When a neutral As vacancy (V_{As}) (next to 5 Sc and 1 Ti) in tetragonal Sc4TiAs5 (I4/m) (40-atom supercell, referenced to the pure elements) is calculated with GGA-PBEsol, the E_f is 3.07 eV.
When a neutral native Al interstitial (Al_{i}) in tetragonal Ti2Al5 (I4/mmm) (35-site supercell, μ_Ti at the Ti-rich limit) is calculated with OFR2 (remark: doubtful: it includes the strain energy of another functional's geometry), the E_f is 3.14 eV.
We ran HSE on a neutral Ga vacancy (V_{Ga}) (site 3 of 4) in triclinic ordered Ga0.7Al0.3 (P-1) (30-site supercell, μ_Ga at the Ga-rich limit) (remark: doubtful: it includes the strain energy of another functional's geometry) and found that its E_f is 0.15 eV.
When a neutral Mn vacancy (next to 4 Al, 4 Ga and 4 Mn) in Mn3Ga2Al (Cmmm) (36-atom cell, from the pure elements) is calculated with MACE-MPA-0 (machine-learned potential) (remark: doubtful: it relaxed to a cell whose proportions differ from the given one's by over 8%), the E_f is 0.78 eV.
We ran GGA-PBEsol on a neutral Ag-on-Cu antisite in AgCu2 (Fd-3m) (48-atom cell, Cu-rich) and found that its E_f is 0.26 eV.
When a neutral Pt vacancy (V_{Pt}) (5-fold site) in tetragonal Ca2Pt3AlGe4 (P-4m2) (30-atom supercell, referenced to the pure elements) is calculated with HSE (remark: doubtful: it includes the strain energy of another functional's geometry), the E_f is 2.11 eV.
When a neutral Au-on-Pd antisite (Au_{Pd}) (site 2 of 2) in tetragonal Pd3Au (I4/mmm) (32-site supercell, μ_Au at the Au-rich limit) is calculated with MS-B86bl (remark: doubtful: it includes the strain energy of another functional's geometry), the E_f is -0.22 eV.
We ran DFT-LDA on a neutral O vacancy (V_{O}) (site 1 of 2) in tetragonal Sr2AlNbO6 (I4/m) (40-atom supercell, referenced to the pure elements) (remark: doubtful: it includes the strain energy of another functional's geometry) and found that its E_f is 6.94 eV.
We ran GGA-PBEsol on a neutral As-on-Al antisite (As_{Al}) (site 2 of 7) in monoclinic Al7P4As3 (Cm) (42-atom supercell, referenced to the pure elements) and found that its E_f is 2.48 eV.
We ran GGA-PBEsol on a neutral Ir-on-Zn antisite (Ir_{Zn}) (next to 4 Ir and 6 Zn) in monoclinic SrIr4Zn8 (C2/m) (26-atom supercell, referenced to the pure elements) and found that its E_f is 0.73 eV.
We ran GGA-PBEsol on a neutral N vacancy (V_{N}) in cubic Zr4BN3 (Pm-3m) (32-atom supercell, referenced to the pure elements) (remark: doubtful) and found that its E_f is 3.61 eV.
We ran r²SCAN+rVV10 on a neutral Te vacancy (V_{Te}) (site 3 of 3) in monoclinic Pd3AuTe8 (C2/m) (36-atom supercell, referenced to the pure elements) and found that its E_f is 1.36 eV.